Task: estimate the PBEsol ΔSCF on r²SCAN+rVV10 geometries result for an O atom (in Cl3HHfLaO2; bonded to H and La; accepting an H bond from O) of the adsorbed product of the step La-O-H* + HfCl4 → La-O-HfCl3* + HCl (earlier: LaCp3 binds at O-H and loses Cp as CpH, then H2O replaces the grafted group's Cp with OH, releasing CpH (twice)) on (101) surface of α-cristobalite SiO2 with a single-silanol density of 4.9 nm⁻² (surface concentration Γ = 0.61 nm⁻²) (remark: its lab check passed, but had no case like this; the product may have lower forms).
Answer: EB(O 1s) (adsorbate-free surface E_vac = 0, calibrated to one experimental line) 536.48 eV and O 1s chemical shift referenced to the substrate's own O 1s line -1.47 eV